Relaxed structures from a DFT study of Mn on In's site at the P core of the 30° Shockley partial in InP (F-43m)

They can include metastable forms and reference structures, such as a clean host or a free molecule. Learned potentials proposed many of the starting structures, and made any amorphous part.

The defect in the dipole's cell (In287MnP288, charge -1, net moment 5 μB), relaxed in r2SCAN:
576
Lattice="22.3452 -20.4671 0.9988 21.172 20.4671 -0.9253 0 0 16.707" pbc="T T T"
P 13.006 9.788 -0.405
In 27.549 7.22 -0.255
P 27.514 9.775 -0.255
In 15.434 10.63 -0.274
In 29.908 10.649 -0.339
P 17.895 6.388 -0.227
P 25.143 6.373 -0.195
In 20.313 7.228 -0.191
P 20.286 9.783 -0.206
In 22.7 10.631 -0.201
P 15.468 13.192 -0.248
P 22.704 13.186 -0.16
In 17.893 14.043 -0.17
In 25.11 14.044 -0.194
In 25.217 3.818 -0.135
P 17.969 16.6 -0.075
P 25.139 16.593 -0.111
In 20.396 17.47 -0.052
In 15.849 0.443 0.032
In 22.937 0.413 0.023
P 13.518 -0.477 0.136
In 27.997 -2.981 0.235
In 13.536 -3.029 0.29
P 30.53 -7.231 0.393
P 32.976 -3.742 0.369
In 11.171 -6.553 0.486
In 32.949 -6.323 0.485
P 11.217 -4.041 0.5
P 8.735 -7.28 0.624
In 6.351 -2.965 0.741
In 35.418 -2.927 0.85
P 6.471 -0.436 0.969
In 4.131 0.437 1.002
P 42.967 -0.44 1.105
In 40.575 0.424 1.17
P 35.621 -0.395 1.281
P 4.427 2.987 1.255
In 6.899 3.775 1.377
P 6.93 6.357 1.436
In 35.928 3.886 1.52
P 9.9 -0.58 1.607
P 35.97 6.438 1.559
In 9.357 7.197 1.623
P 11.884 2.916 1.728
P 33.522 3.127 1.69
In 31.146 7.289 1.703
P 31.13 9.834 1.732
In 11.794 10.671 1.666
In 14.284 3.82 1.846
P 14.243 6.381 1.764
P 28.762 6.386 1.828
P 16.655 9.786 1.825
In 26.314 10.633 1.84
In 28.826 3.826 1.888
P 21.525 6.377 1.904
In 16.665 7.227 1.851
In 23.936 7.225 1.894
P 23.906 9.78 1.884
In 19.075 10.633 1.882
P 19.095 13.191 1.921
P 26.31 13.186 1.878
In 21.511 14.048 1.938
P 31.264 -0.454 1.978
P 19.181 2.976 1.954
P 26.427 2.969 1.957
In 21.593 3.822 1.969
P 21.573 16.604 2.032
In 23.988 17.476 2.005
P 24.174 -0.443 2.109
In 12.191 0.384 2.126
In 19.34 0.426 2.133
In 26.574 0.414 2.071
P 16.941 -0.425 2.183
P 19.534 -17.483 2.3
In 21.945 -16.623 2.255
P 22.01 -14.063 2.339
In 24.43 -13.218 2.348
In 21.995 -6.394 2.34
P 21.927 -3.838 2.262
In 17.093 -2.979 2.297
In 24.341 -2.994 2.27
In 33.509 0.66 2.333
In 17.202 -13.193 2.399
P 24.448 -10.656 2.375
P 17.202 -10.638 2.427
In 19.611 -9.794 2.377
In 26.87 -9.813 2.421
P 26.857 -7.251 2.386
P 19.582 -7.238 2.358
In 14.747 -6.399 2.447
P 14.702 -3.844 2.406
P 29.232 -3.84 2.357
In 31.653 -2.952 2.394
In 29.279 -6.398 2.461
In 9.943 -3.032 2.46
P 31.728 -10.689 2.563
In 12.373 -9.813 2.567
P 12.353 -7.265 2.608
P 34.164 -7.219 2.6
In 7.535 -6.411 2.72
In 36.599 -6.399 2.828
P 7.556 -3.872 2.78
Mn 7.863 0.414 2.816
P 36.661 -3.839 2.92
In 39.109 -3.008 3.019
P 2.988 -0.436 3.104
P 39.373 -0.459 3.239
In 0.605 0.433 3.163
In 36.983 0.374 3.351
P 8.141 2.819 3.427
P 37.1 2.959 3.572
In 10.537 3.714 3.738
P 10.588 6.307 3.729
In 34.774 7.27 3.665
In 32.38 3.987 3.806
P 32.344 6.515 3.796
In 12.996 7.211 3.833
P 13.008 9.787 3.773
In 29.925 10.664 3.832
In 27.556 7.239 3.917
P 27.525 9.793 3.919
In 15.431 10.638 3.902
P 15.458 13.201 3.93
P 15.521 2.972 3.969
P 30.035 2.967 3.964
In 17.946 3.816 4.026
In 25.216 3.823 4.037
P 17.887 6.374 3.952
P 25.152 6.379 3.979
In 20.306 7.223 3.987
P 20.288 9.781 3.971
In 22.703 10.637 3.975
P 22.721 13.196 4.014
In 17.884 14.043 4.011
In 25.131 14.064 3.978
In 30.122 0.387 4.106
P 22.814 2.97 4.064
P 17.948 16.601 4.114
P 25.205 16.621 4.062
In 20.371 17.466 4.127
P 27.731 -0.453 4.197
P 20.579 -0.438 4.206
In 15.641 0.425 4.23
In 22.973 0.418 4.188
P 23.139 -17.475 4.34
In 25.57 -16.629 4.345
In 20.716 -2.99 4.345
In 18.321 -16.63 4.398
P 25.636 -14.064 4.438
In 20.801 -13.212 4.432
P 23.208 -7.245 4.436
In 18.375 -6.394 4.449
P 18.315 -3.84 4.378
P 25.563 -3.848 4.378
In 27.983 -2.996 4.419
P 13.206 -0.432 4.356
P 18.391 -14.066 4.474
In 28.065 -13.22 4.505
P 20.814 -10.65 4.464
P 28.094 -10.652 4.52
In 16.001 -9.797 4.526
In 23.23 -9.804 4.459
P 15.973 -7.246 4.517
In 25.628 -6.405 4.463
P 32.991 -3.729 4.543
In 13.461 -2.981 4.472
P 13.601 -10.654 4.621
In 30.52 -9.8 4.631
P 30.534 -7.224 4.569
In 11.106 -6.341 4.664
In 32.954 -6.314 4.659
P 11.042 -3.753 4.67
P 8.731 -7.253 4.796
In 6.44 -2.929 4.905
P 6.771 -0.387 4.928
In 35.459 -2.97 5.021
In 4.337 0.417 5.136
In 33.595 0.653 5.131
P 42.888 -0.441 5.291
In 40.5 0.427 5.373
P 4.46 2.981 5.42
In 6.912 3.81 5.445
P 35.841 -0.471 5.485
P 6.935 6.378 5.594
In 35.954 3.895 5.678
P 35.979 6.444 5.741
In 9.364 7.203 5.783
In 11.795 10.674 5.84
P 11.832 2.89 5.917
P 33.566 3.104 5.863
P 14.229 6.359 5.945
In 31.139 7.3 5.902
P 31.127 9.842 5.912
In 14.259 3.792 6.031
In 28.814 3.831 6.03
P 28.757 6.391 6
In 16.654 7.215 6.026
P 16.65 9.778 5.997
In 26.312 10.626 6.016
P 19.188 2.975 6.126
P 26.417 2.969 6.131
In 21.599 3.82 6.144
P 21.527 6.376 6.079
In 23.938 7.222 6.067
P 23.904 9.777 6.06
In 19.072 10.627 6.056
P 19.097 13.186 6.093
P 26.3 13.178 6.059
In 21.513 14.048 6.107
P 31.47 -0.382 6.181
P 21.579 16.605 6.195
In 23.992 17.485 6.153
P 16.961 -0.435 6.275
P 24.147 -0.447 6.301
In 19.355 0.424 6.266
In 26.537 0.415 6.271
In 21.93 -16.619 6.431
P 21.924 -3.84 6.448
P 19.516 -17.48 6.477
P 22.004 -14.059 6.515
In 24.423 -13.206 6.521
P 19.581 -7.237 6.542
In 21.993 -6.396 6.522
P 14.704 -3.856 6.528
P 29.259 -3.816 6.53
In 17.095 -2.987 6.452
In 24.336 -2.997 6.452
In 17.209 -13.19 6.576
P 17.204 -10.635 6.611
P 24.448 -10.646 6.55
In 19.612 -9.794 6.558
In 26.872 -9.802 6.599
P 26.867 -7.239 6.563
In 14.753 -6.409 6.603
In 29.291 -6.38 6.637
In 31.682 -2.907 6.57
In 12.086 0.406 6.554
P 31.731 -10.686 6.737
In 12.373 -9.818 6.7
P 12.354 -7.27 6.691
P 34.162 -7.217 6.777
In 7.526 -6.435 6.901
In 9.923 -3.092 6.908
In 36.597 -6.401 7.018
P 7.522 -3.892 6.989
P 36.649 -3.844 7.128
In 39.089 -2.993 7.208
P 3.01 -0.421 7.185
In 7.649 0.429 7.193
In 0.618 0.435 7.279
P 39.314 -0.441 7.463
In 36.923 0.453 7.606
P 8.085 2.953 7.588
P 9.917 -0.622 7.737
P 37.101 3.009 7.762
In 34.762 7.282 7.84
In 10.549 3.733 7.938
P 10.573 6.318 7.907
P 13.006 9.789 7.948
In 32.366 3.904 7.954
P 32.353 6.458 7.962
In 12.992 7.213 8.01
In 29.908 10.648 8.012
P 15.552 2.976 8.14
P 29.999 3.001 8.129
P 17.894 6.388 8.126
In 27.549 7.22 8.098
P 20.286 9.783 8.148
P 27.514 9.775 8.097
In 15.434 10.63 8.079
P 15.468 13.192 8.106
In 30.177 0.452 8.21
P 22.81 2.966 8.244
In 17.963 3.835 8.197
In 25.217 3.818 8.218
P 25.143 6.373 8.158
In 20.313 7.227 8.162
In 22.699 10.631 8.152
P 22.701 13.186 8.192
In 17.893 14.043 8.183
In 25.108 14.041 8.156
P 25.132 16.594 8.239
P 27.783 -0.436 8.343
P 17.968 16.601 8.278
In 20.393 17.471 8.299
P 20.532 -0.433 8.391
In 15.85 0.441 8.383
In 22.937 0.412 8.376
P 23.144 -17.474 8.505
In 25.572 -16.62 8.497
In 20.699 -2.986 8.523
P 13.514 -0.479 8.483
In 18.333 -16.62 8.584
P 25.635 -14.059 8.605
In 20.804 -13.208 8.612
P 20.82 -10.648 8.642
In 23.235 -9.801 8.638
P 23.216 -7.242 8.613
In 18.361 -6.39 8.627
In 25.635 -6.397 8.639
P 18.292 -3.833 8.556
P 25.576 -3.84 8.553
In 13.543 -3.033 8.642
In 27.997 -2.981 8.588
P 18.395 -14.058 8.655
In 28.065 -13.226 8.673
P 28.093 -10.657 8.696
In 15.985 -9.794 8.704
P 15.953 -7.238 8.697
P 30.53 -7.228 8.746
P 32.977 -3.741 8.723
P 13.574 -10.628 8.797
In 30.519 -9.804 8.806
In 11.175 -6.563 8.834
In 32.95 -6.321 8.838
P 11.223 -4.049 8.84
P 8.735 -7.279 8.971
In 6.351 -2.999 9.09
In 35.418 -2.927 9.204
P 6.397 -0.439 9.23
In 4.063 0.463 9.348
P 42.965 -0.438 9.456
In 40.572 0.424 9.523
P 35.622 -0.394 9.635
P 4.409 3.001 9.605
In 6.864 3.826 9.662
P 6.922 6.386 9.782
In 35.928 3.886 9.873
P 35.97 6.438 9.912
P 9.97 -0.636 9.98
P 33.522 3.127 10.043
In 9.36 7.201 9.971
In 11.795 10.671 10.018
P 11.889 2.921 10.072
P 14.243 6.382 10.117
In 31.146 7.288 10.056
P 31.129 9.834 10.084
In 14.297 3.823 10.197
In 28.826 3.825 10.242
P 28.762 6.386 10.181
In 16.666 7.227 10.205
In 23.936 7.224 10.247
P 16.654 9.786 10.178
P 23.904 9.779 10.237
In 19.075 10.633 10.235
In 26.313 10.629 10.193
P 26.306 13.183 10.23
P 31.264 -0.454 10.331
P 19.182 2.975 10.306
P 26.426 2.968 10.31
In 21.594 3.821 10.322
P 21.524 6.376 10.257
P 19.094 13.191 10.275
In 21.509 14.047 10.291
In 26.574 0.414 10.424
P 21.569 16.603 10.385
In 23.983 17.47 10.356
P 16.943 -0.427 10.534
P 24.173 -0.443 10.462
In 12.239 0.408 10.49
In 19.342 0.426 10.485
In 21.942 -16.621 10.606
P 21.927 -3.839 10.616
In 17.098 -2.98 10.65
In 24.341 -2.995 10.624
P 19.533 -17.482 10.654
P 22.008 -14.062 10.693
In 24.426 -13.215 10.699
P 24.446 -10.653 10.729
In 19.611 -9.795 10.731
P 19.583 -7.238 10.711
P 26.857 -7.249 10.741
In 21.995 -6.394 10.694
P 29.232 -3.839 10.711
In 31.653 -2.951 10.748
In 33.51 0.66 10.687
In 17.202 -13.193 10.753
P 17.202 -10.638 10.78
In 26.868 -9.81 10.775
In 14.75 -6.403 10.799
In 29.279 -6.397 10.815
P 14.706 -3.847 10.757
In 9.961 -3.1 10.825
P 31.728 -10.687 10.917
In 12.374 -9.818 10.919
P 12.356 -7.27 10.959
P 34.164 -7.219 10.954
In 7.535 -6.431 11.071
P 7.558 -3.883 11.13
In 36.599 -6.399 11.182
In 7.82 0.429 11.164
P 36.661 -3.839 11.274
In 39.109 -3.007 11.373
P 2.976 -0.438 11.459
In 0.59 0.434 11.52
P 39.373 -0.458 11.594
In 36.983 0.374 11.706
P 8.134 2.929 11.742
P 37.1 2.96 11.926
In 34.774 7.27 12.019
In 10.592 3.719 12.104
P 10.584 6.307 12.083
P 32.344 6.515 12.149
P 13.006 9.786 12.127
In 32.38 3.986 12.16
In 12.999 7.211 12.188
In 29.925 10.661 12.185
P 15.525 2.971 12.323
P 30.035 2.967 12.317
P 17.887 6.374 12.305
P 25.151 6.379 12.332
In 20.306 7.222 12.341
In 27.556 7.237 12.271
P 20.287 9.78 12.324
P 27.524 9.792 12.273
In 15.431 10.637 12.257
In 22.702 10.635 12.329
P 15.457 13.2 12.283
In 25.128 14.054 12.334
P 22.814 2.97 12.417
In 17.95 3.816 12.38
In 25.217 3.822 12.391
P 22.717 13.193 12.368
In 17.883 14.043 12.366
P 25.194 16.613 12.416
In 22.973 0.418 12.541
In 30.123 0.387 12.46
P 17.947 16.6 12.468
In 20.37 17.466 12.483
P 27.731 -0.452 12.551
P 20.579 -0.438 12.559
In 15.655 0.424 12.586
P 23.134 -17.475 12.694
In 25.559 -16.618 12.702
P 18.316 -3.84 12.732
P 25.563 -3.849 12.733
In 20.717 -2.99 12.699
P 13.221 -0.436 12.715
In 18.321 -16.63 12.752
P 18.39 -14.065 12.829
P 25.631 -14.058 12.793
In 20.8 -13.211 12.787
P 20.813 -10.65 12.818
In 23.23 -9.804 12.814
P 23.208 -7.245 12.791
In 18.376 -6.394 12.803
In 25.628 -6.405 12.819
In 13.472 -2.987 12.825
In 27.983 -2.995 12.773
In 28.058 -13.215 12.864
P 28.093 -10.65 12.875
In 16.001 -9.798 12.88
P 15.973 -7.247 12.871
P 30.534 -7.225 12.923
P 32.991 -3.73 12.897
P 13.601 -10.654 12.976
In 30.521 -9.8 12.986
In 11.114 -6.359 13.022
In 32.954 -6.314 13.013
P 11.058 -3.772 13.034
P 8.732 -7.256 13.151
In 6.439 -2.993 13.265
In 35.459 -2.97 13.375
P 6.741 -0.438 13.36
In 4.3 0.42 13.497
In 33.595 0.653 13.484
P 42.888 -0.442 13.653
In 40.499 0.427 13.729
P 35.842 -0.471 13.839
P 4.45 2.978 13.773
In 6.892 3.806 13.839
P 6.935 6.373 13.947
In 35.954 3.895 14.032
P 35.978 6.444 14.095
In 9.366 7.199 14.146
P 33.566 3.104 14.217
In 11.794 10.672 14.195
P 11.841 2.884 14.281
P 14.229 6.359 14.3
In 31.139 7.299 14.255
P 31.127 9.842 14.267
In 14.267 3.792 14.387
In 28.814 3.831 14.384
P 21.527 6.376 14.433
P 28.757 6.391 14.354
In 16.654 7.216 14.38
In 23.938 7.221 14.421
P 16.65 9.778 14.351
P 23.903 9.776 14.414
In 19.072 10.627 14.41
In 26.311 10.624 14.371
P 19.097 13.186 14.446
P 26.3 13.176 14.414
P 31.47 -0.382 14.535
P 19.189 2.975 14.481
P 26.417 2.969 14.484
In 21.6 3.821 14.497
In 21.513 14.046 14.463
P 21.579 16.603 14.549
In 23.992 17.48 14.517
P 16.965 -0.435 14.633
In 19.358 0.425 14.621
In 26.537 0.415 14.625
P 24.146 -0.447 14.655
P 19.517 -17.48 14.832
In 21.93 -16.619 14.79
P 21.923 -3.84 14.803
In 17.096 -2.987 14.807
In 24.336 -2.997 14.806
P 22.004 -14.059 14.87
In 17.209 -13.189 14.93
In 24.422 -13.207 14.882
P 24.448 -10.646 14.906
In 19.612 -9.793 14.912
P 19.58 -7.237 14.897
P 26.867 -7.242 14.918
In 21.992 -6.396 14.876
P 14.706 -3.856 14.887
P 29.259 -3.817 14.884
In 31.682 -2.907 14.923
In 12.091 0.392 14.91
P 17.203 -10.635 14.966
In 26.873 -9.806 14.958
In 14.754 -6.409 14.958
In 29.291 -6.381 14.991
P 31.73 -10.689 15.091
In 12.373 -9.82 15.057
P 12.356 -7.273 15.053
P 34.162 -7.219 15.131
In 7.528 -6.442 15.262
In 9.928 -3.097 15.264
In 36.596 -6.402 15.372
P 7.528 -3.901 15.356
P 36.649 -3.844 15.482
In 39.089 -2.993 15.563
P 3.018 -0.429 15.555
In 0.626 0.433 15.64
In 7.663 0.429 15.625
P 39.313 -0.441 15.818
In 36.923 0.453 15.96
P 8.089 2.956 15.953
P 9.933 -0.631 16.07
P 37.101 3.009 16.116
In 34.761 7.283 16.195
In 10.556 3.728 16.306
In 32.365 3.904 16.308
P 10.574 6.315 16.265
P 32.353 6.458 16.315
In 12.991 7.213 16.366
P 15.552 2.978 16.498
P 29.999 3 16.482
In 30.177 0.452 16.564
P 22.81 2.967 16.598
In 17.962 3.836 16.552
P 20.532 -0.433 16.746
P 27.783 -0.436 16.697
P 23.148 -17.476 16.86
In 18.334 -16.62 16.938
In 25.579 -16.628 16.872
P 18.291 -3.832 16.912
P 25.576 -3.84 16.906
In 20.698 -2.985 16.877
P 18.395 -14.058 17.009
P 25.638 -14.065 16.96
In 20.804 -13.208 16.967
In 28.072 -13.242 17.042
P 20.82 -10.648 16.995
In 23.235 -9.802 16.993
P 23.216 -7.243 16.967
In 18.36 -6.389 16.982
In 25.635 -6.398 16.993
P 28.095 -10.669 17.051
In 15.984 -9.793 17.059
P 15.953 -7.236 17.053
P 13.574 -10.627 17.154
In 30.518 -9.807 17.161
